Computed values

ScIn2AlGa2N6 (Cm, no. 8) | rev-vdW-DF2 (remark: doubtful: it includes the strain energy of another functional's geometry) | mixing energy relative to ScIn2Ga3N6 and ScIn2Al3N6 in the Cm structure -0.565 meV per atom